First-principles data

formula, symmetry, case, functional, mean density of states in a window of roughly ±0.2 eV centred on E_F [states/eV per atom], highest spin magnetic moment among all atomic sites [μ_B], largest orbital moment magnitude on any atom [μ_B]
Mn2SbBi, No. 166, on the lattice of Sc2SbBi, PBEsol+SOC, 0.437, 4.005, 0.064